DFT results

At the PBEsol level, a (11$\bar{2}$0)-oriented surface of CoNiSi$_4$ (R$\bar{3}$m, no. 166) (7.5 Å thick film) shows an average nearest-neighbor distance ⟨d$_{NN}$⟩ of 2.299 Å, a film thickness (nucleus to nucleus) of 5.766 Å and a smallest interatomic separation of 2.273 Å.